Calculated properties

Crystal	Space group	System	Functional	Remark	Result
(111)-oriented silicon with hydrogen surface termination outside the reaction site	-	band of the Si-H stretch of SiH bonded to three Si (one mode per cell) at the reacting site after the step SiH2Cl2(g) → SiH2Cl* + Cl* (at two neighbouring top atoms (bare Si and bare Si)), supercell cross-section 1.2 nm²	PBEsol	the product may have lower forms	ω_harm 2110 cm-1
O vacancy near the HfO2/Ga-terminated GaAs(001) interface	-	4.4 Å into the amorphous HfO2 from interface 2, the lower cation-terminated (001) face of GaAs against HfO2, at a site bonded to 3 Hf, Fermi level at the VBM of GaAs, against O2 molecules	HISS	one site in one model; a lower structure may be missing; not checked against measurements	E_f (q = +2) 3.09 eV
Nb2N	P-31m	Ge migration by the vacancy mechanism, on Nb's site, paired with a vacancy of Nb, rich limits set by the pure elements or spontaneous vacancies, ignoring other compounds	PBEsol on r²SCAN geometries	the same calculation in r2SCAN missed its lab check; diffusion in real samples may be far faster	E_a for diffusion, equilibrium c_v, Nb-rich 5.71 eV; E_a for diffusion, equilibrium c_v, N-rich 4.10 eV
SiH3CH3(a) → SiH2CH3(a) + H(a) on Si-terminated t-MoSi2(112) predosed to a coverage of 8.1 Cl atoms/nm²	-	cell cross-section 1.24 nm^2	RPBE//rev-vdW-DF2	the layer has a lower arrangement that the search missed; the surface itself rearranges; the layer rearranges into a higher form than its reference, and a lower one may exist; may include a further rebuilding of the surface	energy of the activated complex relative to the reactant in the gas phase 2.69 eV
Re solute diffusion in the bcc W lattice	-	-	r2SCAN	this method missed its lab check	substitutional Re energy relative to the most stable Re site there 0.00 eV; energy of the Re–vacancy complex on W sites above the most stable Re configuration there 3.34 eV
gaseous InH2Br	-	name: bromodihydridoindium	binary-encounter-Bethe (BEB) theory on G0W0 levels//ωB97X-D3(BJ)	not checked against measurements	total ionisation cross section σ_ion for 100 eV electrons 9.08 Å²; total ionisation cross section σ_ion for 200 eV electrons 7.11 Å²; total ionisation cross section σ_ion for 500 eV electrons 4.22 Å²; total ionisation cross section σ_ion for 1000 eV electrons 2.58 Å²
decomposition of MoOCl* to MoO* + Cl* over silicon-terminated Mo3Si(110) with preadsorbed oxygen (11.8 atoms/nm²)	-	cell cross-section 1.35 nm^2	rev-vdW-DF2	the layer has a lower arrangement that the search missed; the barrier may be too high, as the path starts above the reactants' lowest state; the surface itself rearranges; the layer rearranges into a higher form than its reference, and a lower one may exist	Mo-Cl separation at the saddle point for the dissociating bond 3.22 Å; imaginary frequency of the transition state (magnitude, rigid slab) 84 cm-1; net QTAIM charge on the adsorbate in the transition state -1.31 e; zero-point vibrational energy correction to the forward reaction barrier -0.01 eV
tetragonal strontium titanate	-	substitutional cadmium impurity at the titanium site (CdTi), charge -1, spin 1/2, about C1 symmetry, nucleus: Sr with 11 O at 2.45 to 2.96 Å, 2.81 Å from the atom with the most spin	r²SCAN on HSE06 geometries	this charge is never the stable one; some of the distortion may be the host's own	⁸⁷Sr quadrupole coupling e²Qq/h -33.8 MHz; atomic spin population (Voronoi partitioning) -0.004 electrons
intermetallic Ru2Al3	I4/mmm	osmium diffusion via vacancies, Ru-site substitutional–vacancy pair, vacancy also on the Ru site	r2SCAN	not checked against measurements	E_b(solute–vacancy), with E_b > 0 for attraction 0.02 eV
fcc Ir Σ5(001) twist GB with W solute	-	Ir-site substitution, solute areal density 1.35 nm⁻²	LAK + Landauer transport	the same calculation in r2SCAN missed its lab check on pure metals' clean boundaries; may not be converged	added area-specific resistance vs. the undoped boundary 0.065 fΩ m²; resistance–area product (RA) 0.688 fΩ m²; mean reflection coefficient for electrons 57.8 %; area-normalized Landauer conductance 0.8402 ×10¹⁵ S/m²
reaction Zr(CH2)* → Zr* + CH2* on Al-terminated D023-ZrAl3(110)	-	-	harmonic transition-state theory on RPBE//rev-vdW-DF2	-	log₁₀ of the forward rate constant k_f (s⁻¹) at 200 °C 4.2; log₁₀ of the forward rate constant k_f (s⁻¹) at 300 °C 5.7; log₁₀ of the forward rate constant k_f (s⁻¹) at 400 °C 6.8; log10 of the reverse rate coefficient in s⁻¹ per surface site at 300 °C, for unit coverages of the reacting species 5.0
amorphous indium gallium oxide with an atomic In:Ga ratio of 2:1	-	O atom (bonded to 4 In at 2.06 to 2.43 Å), pristine, quenched model 4	LAK on r²SCAN geometries	such values missed their lab check; a learned potential made the glass	NQCC C_Q for ¹⁷O -4.04 MHz
RuOF4(ads) → RuF4(ads) + O(ads) on Ru(0001) at a F precoverage of 11.8 nm⁻²	-	cell cross-section 1.02 nm^2	rev-vdW-DF2	-	Ru-O separation at the saddle point for the dissociating bond 2.85 Å; imaginary frequency of the transition state (magnitude, rigid slab) 96 cm-1; net QTAIM charge on the adsorbate in the transition state -1.37 e; zero-point vibrational energy correction to the forward reaction barrier 0.00 eV
Hf0.5Zr0.5O2, o-phase, Pbca, antipolar	-	in-plane lattice fixed to the polar phase's (011) plane at +2% biaxial strain, most stable orientation of this phase, one Hf16Zr16O64 special quasirandom structure	r²SCAN+rVV10	-	effective number of nearest neighbors of Hf 6.8; average length of bonds to Hf 2.152 Å; effective number of nearest neighbors of Zr 6.8; average length of bonds to Zr 2.164 Å; effective number of nearest neighbors of O 3.4; average length of bonds to O 2.156 Å
Ni(cyclo-CCHCHCHCH)(NO) adsorbed on the Al termination of Ni2Al3(10-11)	-	-	r²SCAN+rVV10//rev-vdW-DF2	the same calculation in rev-vdW-DF2 missed its lab check; some starts fell apart, so it may be short-lived	E_form (ref. Ni(s), CH4(g), NH3(g), H2O(g), H2(g)) 7.21 eV
substitutional In at the Ti site 3.1 Å below the Si/Ti-terminated TiSi(210) surface	-	lattice constants b < c < a	rev-vdW-DF2	-	height of In relative to the top atomic plane of the clean surface -2.65 Å; off-center displacement of In 0.50 Å; closest indium–silicon contact distance 2.67 Å; closest indium–titanium contact distance 2.80 Å; Bader charge of the indium atom 0.20 e; maximum host-atom displacement 0.61 Å